DFT results

At the r2SCAN+rVV10 level, C14H28Cu2O20 in P-1, triclinic shows a volume of 8.2 Å³/atom.
According to r²SCAN, Lu4Ni13C4 in Cmmm has an interband ε2 (0.5 eV) of 72, an interband ε2 (0.75 eV) of 51, an interband ε2 (1 eV) of 35, an interband ε2 (1.25 eV) of 27, an interband ε2 (1.5 eV) of 23 and an interband ε2 (2 eV) of 19.
At the r2SCAN+rVV10 level, Cl8Li2PaPb in P-1, triclinic shows an electron density of states mass of 11 m_e, an effective density of conduction states at 300 K of 9.4e+20 per cm³, a distance to the next conduction band of its spin of 0.07 eV, a distance to the conduction bottom of the other spin of 0.32 eV, a hole density of states mass of 20 m_e and an effective density of valence states at 300 K of 2.3e+21 per cm³.
According to r²SCAN, Na5WO4N in Cmc21 has an electron density of states mass of 2.6 m_e, an effective density of conduction states at 300 K of 1e+20 per cm³, a distance to the next conduction band of 0.07 eV, a hole mass of 14 m_e, a hole density of states mass of 13 m_e and an effective density of valence states at 300 K of 1.2e+21 per cm³.
According to r2SCAN+rVV10, C8H16Br4S4Sn in Cmcm, orthorhombic has an electron effective mass of 1.30 m_e.
At the r2SCAN+rVV10 level, ordered PtTe1.5S0.5 in C2/m, monoclinic shows an elastic constant (C44) of 29.3 GPa, an elastic constant (C55) of 27.7 GPa, an elastic constant (C66) of 19.7 GPa, an elastic constant (C15) of -23.3 GPa, an elastic constant (C25) of -15.8 GPa and an elastic constant (C35) of -28.1 GPa.
At the r2SCAN shifted to the HSE06 gap with spin–orbit coupling level, Cl8Pb3Rb2 in C2/m, monoclinic shows a refractive index at long wavelengths of 1.82, an electronic permittivity of 3.31, a refractive index at 589 nm of 1.88, a birefringence at long wavelengths of 0.026, a birefringence at 589 nm of 0.031 and a Abbe number of 19.
According to r2SCAN+rVV10 shifted to the HSE06 gap, Cl6GeMgRb2 in Fm-3m, cubic has a refractive index at long wavelengths of 1.84, an electronic permittivity of 3.39, a refractive index at 589 nm of 1.89, a Abbe number of 23, an onset of direct absorption at 1 per μm of 4.39 eV and a computed onset above band gap of 0.38 eV.
According to r2SCAN+rVV10, IrPtBi4 in P2/m has an interband ε2 (0.5 eV) of 64, an interband ε2 (0.75 eV) of 32, an interband ε2 (1 eV) of 25, an interband ε2 (1.25 eV) of 23, an interband ε2 (1.5 eV) of 21 and an interband ε2 (2 eV) of 20.
At the r²SCAN level, Ga5W2 in P4/mbm, tetragonal shows a colour CIELAB (L*) of 79, a colour CIELAB (a*) of -1, a colour CIELAB (b*) of 7 and a colour CIELAB (C*) of 7.
According to r2SCAN+rVV10, BaHgI4 in I41/amd, tetragonal has a field gradient Vzz (Ba) of -0.62 ×10²¹ V/m², a field gradient's asymmetry (Ba) of 0.00, a quadrupole coupling size (Ba) of 3.52 MHz, a highest NQR line (Ba) of 1.76 MHz, a field gradient Vzz (I) of 43.1 ×10²¹ V/m² and a field gradient's asymmetry (I) of 0.40.
According to r²SCAN, AgAl2Au3 in C2/m, monoclinic has a mean Bader basin volume (Ag) of 16.7 Å³, a mean Bader basin volume (Au) of 23.6 Å³ and a mean Bader basin volume (Al) of 7.5 Å³.
According to r²SCAN, MgNd4Ru in F-43m, cubic has a field gradient Vzz (Mg) of -0.24 ×10²¹ V/m², a field gradient's asymmetry (Mg) of 0.00, a quadrupole coupling size (Mg) of 1.17 MHz, a highest NQR line (Mg) of 0.351 MHz, a field gradient Vzz (Ru) of 6.72 ×10²¹ V/m² and a field gradient's asymmetry (Ru) of 0.00.
At the r²SCAN level, Ga3RhSi2Y3 in P-62m, hexagonal shows an interband ε2 (0.5 eV) of 18, an interband ε2 (0.75 eV) of 13, an interband ε2 (1 eV) of 12, an interband ε2 (1.25 eV) of 19, an interband ε2 (1.5 eV) of 21 and an interband ε2 (2 eV) of 21.
At the HSE level, Mn3O14RuSr6 in Amm2, orthorhombic shows a computed band gap of 0.00 eV.
According to r²SCAN, LaCuGaAl in R3m has a resistivity times mean free path along worst axis of 23.5 ×10⁻¹⁶ Ω m².